First-principles data

orthorhombic GaAlS2Te (#25); TM (remark: doubtful); me* 0.52 m0
trigonal Mg2BaP2O8 (#147), -3% (0001) biaxial strain, out-of-plane dimension fixed; DFT-r2SCAN; me* 0.54 m0
orthorhombic CuAg2PS4 (#40); DFT-PBEsol; me* 0.19 m0
tetragonal TiPbO3, shear strain of +0.75% between the [110] and [001] directions; TASK (remark: doubtful: the result may have an error that comes from the set-up or the analysis); me* 1.10 m0
monoclinic GaCs6BAs4 (#5); DFT-PBEsol; me* 0.32 m0
RbZnSeH (R-3m); DFT-r2SCAN; me* 0.21 m0
triclinic C10H12P2O4 (#2); HSE06+D3; me* 1.50 m0
tetragonal TiSnO3 (#99); DFT-r2SCAN (remark: doubtful); me* 1.08 m0
trigonal ordered Ga0.5Al0.5Te0.375Se0.125S0.5 (#156), -4.5% [11-20] uniaxial strain, lateral dimensions fixed; HSE06+D3; me* 0.49 m0
triclinic C18H10Cl2O2S2 (#2), -3.6% [100] uniaxial strain, lateral dimensions fixed; r²SCAN+D3(BJ) (remark: doubtful); me* 6.57 m0
orthorhombic Cd4PbSe5 (#44), -4.5% axial strain in the [001] direction; DFT-r2SCAN; me* 0.53 m0
rhombohedral CdSe (#160); N12; me* 0.06 m0; vs expt.: CdSe (wurtzite, P63mc): electron mass = 0.13 m_e (300 K)
Be2CuScTe4 (I-42m); DFT (LDA); me* 0.74 m0
orthorhombic ordered Mg0.25Zn0.75Se0.5Te0.5 (#25); optB88-vdW; me* 0.10 m0
monoclinic GeO2 (#12); DFT-HSE06; me* 0.50 m0
rhombohedral Al7P2AsSb4 (#160); DFT-PBEsol (remark: doubtful); me* 0.20 m0
rhombohedral COSe (#160), at 4 gigapascals; HISS; me* 1.06 m0
cubic CaSiO3 perovskite, -4.5% [001] uniaxial strain, lateral dimensions fixed; WC; me* 0.44 m0
W4SeTe7 (Pm), +2.4% uniaxial strain along [100], other dimensions held; DFT (LDA); me* 0.50 m0
orthorhombic NaP3O4Br2 (#38); DFT-PBEsol; me* 0.34 m0
trigonal Sc5BiSe6Te3 (#156); r²SCAN+D3(BJ); me* 1.13 m0
trigonal ordered CuGa0.5Al0.5O2 (#164), -0.8% (0001) biaxial strain; DFT-r2SCAN; me* 0.56 m0
NaSnAs (P63mc); TASK; me* 0.30 m0
monoclinic VMgSbO6 (#8); mBJ (remark: doubtful); me* 4.91 m0
NaAgMnTe2 (Cm), at 1.5 GPa; DFT-PBEsol; me* 2.07 m0
ilmenite-type ZnSiO3 (R-3), +1% biaxial strain in the (10-10) plane; DFT-HSE06; me* 0.36 m0
triclinic ordered Rb0.5K0.5HSO3 (#1), +1.5% axial strain in the [001] direction; DFT-PBEsol; me* 1.41 m0
monoclinic AlYSc2N4 (#8); DFT-r2SCAN; me* 0.35 m0
orthorhombic PbMg2Se2Te (#36), in the unit cell of Mg2CdSe2Te; DFT-r2SCAN; me* 0.59 m0
ordered Hf0.8Zr0.2Se2, freestanding sheet, biaxial strain ε∥ = +0.75%; optPBE-vdW (remark: doubtful); me* 0.39 m0
trigonal InBN2 (#156), in the unit cell of GaBN2; DFT-HSE06; me* 0.37 m0
CsNa2AgO2 (I4/mmm); DFT (LDA); me* 0.56 m0